Simulation summary

r²SCAN (Freysoldt) run on 3-fold coordinated V_O in HfO2 for Δμ(O) = −2 eV finished: relaxation energy of the first electron = 1.11 eV, optical depth of the first electron = 2.95 eV, binding energy = 0.000 eV